Computed values

crystal  symmetry  system  theory  remark  result
1T-niobium ditelluride  -  -  r2SCAN+rVV10  the magnetic order is undecided  net spin moment 0.00 μB per atom
CrZrTe4  P2/m  -  r2SCAN+rVV10  -  calculated energy band gap 0.00 eV
KCuTe  P63/mmc  gap: HSE06, wavelength: 589, thickness: 500  r2SCAN with spin-orbit coupling, by independent particles and with the shift to HSE06's gap, where absorption reaches 1 per μm  -  photon energy at which the absorption coefficient reaches 1 μm⁻¹ with spin-orbit coupling 1.70 eV
InAl2N3  Cmc21  -  an optimally tuned hybrid (PBE-based)  -  short-range HFX fraction αSR (tuned) 21.8 %; spatial spread of the Wannier orbital on which the hybrid functional is tuned 1.95 Å²